DFT results

rhombohedral LaAlO3 (R-3c), Ge on La's site
functional: DD-RSH-CAM
nearest-neighbour Ge–O distance, charge state +1: 1.83 angstrom
displacement of Ge from the lattice site in charge state +1: 1.14 angstrom
nearest-neighbour Ge–O distance, charge state -1: 2.01 angstrom
displacement of Ge from the lattice site in charge state -1: 0.62 angstrom